Computed values

Calculations on SiMe3Cl adsorbed on fluorinated MgO(111), with 13.1 bridging F per nm² (adsorbed as the whole molecule, 1.09 per square nanometre) with r2SCAN+rVV10 yield a d_min(Cl_ads···F_surf), nonbonded of 3.26 Å.